First-principles data

Calculations on the In(Sn)–H(i) complex in rutile SnO2 (P4_2/mnm, tetragonal) (charge +1, spin 1/2, about C1 symmetry, nucleus: Sn with 6 O at 2.01 to 2.18 Å, 2.18 Å from the atom with the most spin) with PBEsol on HSE06 geometries (remark: the isotropic part lacks core polarization) yield an isotropic component of the tin-119 hyperfine tensor of 132 MHz and an A_dip(¹¹⁹Sn) (A∥ = A_iso + 2A_dip) of 3.34 MHz.